Calculations on ZnCdS2 (space group Pm) with HSE06 hybrid DFT yield a calculated electronic band gap of 2.60 eV. Calculations on CsICl6 (space group R-3m) with TASK yield a calculated electronic band gap of 3.03 eV. Calculations on CsRb3Ge2Cl6Br2 (space group Amm2) with N12-SX yield a calculated electronic band gap of 2.42 eV. Calculations on a (11-20) film of MgZnIn (about 9 Å thick) with HSE12+SOC yield a calculated electronic band gap of 0.00 eV. With DFT (PBEsol), we obtain for KCNSe (space group P21/c) a calculated electronic band gap of 3.65 eV. Calculations on a slab cut parallel to the (001) plane of Ba2PdGa2 (thickness: approx. 11 Å, indexing: ordered cell, substitution: Al for outermost Ga) with r2SCAN meta-GGA yield a calculated electronic band gap of 0.00 eV. With r2SCAN-L, we obtain for Al8N2P4SbAs (space group Amm2) a calculated electronic band gap of 0.00 eV. Calculations on the (100) surface of Ti3Sn (space group I4/mmm) (4.0 Å film) with r2SCAN meta-GGA yield a calculated electronic band gap of 0.00 eV. Calculations on the (100) surface of InGa4Sb5 (space group I-4) (9.8-Å-thick slab) with r2SCAN meta-GGA yield a calculated electronic band gap of 0.91 eV. Calculations on a slab cut parallel to the (111) plane of Rb2ZrBr6 (thickness: approx. 12 Å, indexing: ordered cell, substitution: Tl for outermost Rb) with HSE06 hybrid DFT yield a calculated electronic band gap of 3.86 eV. With HSE06 hybrid DFT, we obtain for the (100) surface of GeS2 (space group Fdd2) (6.4-Å-thick slab) a calculated electronic band gap of 2.32 eV. Experiment gives bulk GeS2 (phase not stated) a band gap of 3.4 eV. Calculations on Mg3Rh2Cu (space group P4/mmm) with DFT (PBEsol) yield a calculated electronic band gap of 0.00 eV. With HSE06 hybrid DFT, we obtain for the (110) surface of BaCaAu2 (space group P4/mmm) (8.0-Å-thick slab) a calculated electronic band gap of 0.00 eV. With DFT (PBEsol), we obtain for Pt4Ni3Ga (space group I4/mmm) a calculated electronic band gap of 0.00 eV. Calculations on Ba2CaTcO6 (space group I4/m) with HSE06 hybrid DFT yield a calculated electronic band gap of 0.00 eV. With HSE06 hybrid DFT, we obtain for Cu3NiTe2Se2 (space group Cmm2) a calculated electronic band gap of 0.00 eV. Calculations on the (110) surface of MgSc3Pd2 (space group P4/mmm) (11.9-Å-thick slab) with r2SCAN+D3(BJ)-ATM yield a calculated electronic band gap of 0.00 eV. Calculations on the (001) surface of Te (space group Pm-3m) (16.2-Å-thick slab) with r2SCAN meta-GGA yield a calculated electronic band gap of 0.00 eV. In the lab, bulk Te (P3121) shows a band gap of 0.33 eV. With DFT (PBEsol), we obtain for NbNi3 (space group R-3m) a calculated electronic band gap of 0.00 eV. With DFT-LDA, we obtain for the (111) surface of Rb2TaCl6 (space group Fm-3m) (23.0-Å-thick slab) a calculated electronic band gap of 0.00 eV. With HSE06+D3(BJ), we obtain for Sb2STe2 (space group P2/m) a calculated electronic band gap of 0.20 eV. Calculations on the (110) surface of MgHf2Zr (space group P4mm) (4.4-Å-thick slab) with SCAN+rVV10 yield a calculated electronic band gap of 0.00 eV. Calculations on an ultrathin sheet of NiTe (space group R3m) (3-layer-thick film) with HSE06+D3(BJ) yield a calculated electronic band gap of 0.00 eV. With DFT-LDA, we obtain for a sheet of SnAsSe3 (space group R3m) (1 layer) a calculated electronic band gap of 0.00 eV.